trigonal ScAl2AsTe3 (P3m1, no. 156); HSE; computed electronic band gap 0.9 eV
monoclinic Zr2VW2ReO16 (Pm, no. 6); G0W0 with spin-orbit coupling; computed electronic band gap 4.1 eV
trigonal K2BaO2 (P-3m1, no. 164), (01-12) surface plane; r²SCAN+rVV10; semi-local DFT ionization potential (IP) 2.73 eV; CBM depth below vacuum (semi-local functional) -0.03 eV
monoclinic CaSi4O9 (C2, no. 5); HSE; computed electronic band gap 6.7 eV
tetragonal VCo2Bi (I4/mmm, no. 139); r²SCAN; mass density 8.62 g/cm³; energy relative to competing phases 252 meV/atom; cohesive energy (E_coh) 3.93 eV/atom; N(E_F) 0.63 per eV per atom
Ag2HgSiS4 (I-42m); r²SCAN; mass density 5.31 g/cm³; energy relative to competing phases 11 meV/atom; cohesive energy (E_coh) 3.24 eV/atom
tetragonal Mg11Zn4TiS16 (I-42m, no. 121); r²SCAN; rigidity modulus 23 GPa; elastic modulus (E) 61 GPa
Ba2BeS2F2 (Ibam); r²SCAN+rVV10; B_0 48 GPa
tetragonal Ca2Sc5As5S2 (I4/mmm, no. 139); r²SCAN; E_surf for the lowest-energy termination of the most easily formed face 0.46 J/m^2; Φ (lowest-energy face, lowest-energy termination) 2.73 eV
rhombohedral bismuth cobaltite (R-3, no. 148); r²SCAN+U; mass density 7.10 g/cm³; energy relative to competing phases 92 meV/atom
orthorhombic Cs3CaMgZnAs3 (Aem2, no. 39), (100) surface plane; r²SCAN+rVV10; semi-local DFT ionization potential (IP) 1.59 eV; CBM depth below vacuum (semi-local functional) 0.31 eV
monoclinic ScHf5N3 (C2/m, no. 12), (310) surface plane; r²SCAN; E_surf 2.4 J/m^2
trigonal Pa2ZrN3 (P-3m1, no. 164); r²SCAN; mass density 11.75 g/cm³; energy relative to competing phases 20 meV/atom; cohesive energy (E_coh) 7.29 eV/atom; N(E_F) 0.42 per eV per atom
tetragonal HfAl2Ge (I4/mmm, no. 139); RPA on RPBE's orbitals, for r²SCAN's lowest face; RPA surface energy 1.20 J/m^2
LuAlTe3 (Cmc21); HSE06+D3; net magnetization 0.0 μ_B/atom
orthorhombic Tb3Cu3AlSi2 (Cmc21, no. 36), (112) surface plane; r²SCAN; E_surf 1.5 J/m^2